crystal  symmetry  functional  volume [A^3/atom]
trigonal Li2LaCoH8  P-3m1, no. 164  DFT-r2SCAN  8.6